Calculated properties

formula	system	method	remark	q_Bader(molecule) [e]	spin population on the molecule normalised to that of the free molecule	bond distance within the molecule [Å]	largest shift in position of a host atom [Å]	strain energy of the glass network [eV]
silicon-rich amorphous SiN:H containing 13 at.% hydrogen (modeled as Si52N56H16)	one triplet O2 molecule, most stable site in a single supercell, center 2.46 Å from the nearest unperturbed host atom, shortest guest–host distance d(O–H) = 2.47 Å, static	r²SCAN+rVV10	the glass is a bond-switching model; the search can miss sites where the gas takes an electron or reacts	-0.09	0.97	1.229	0.12	0.02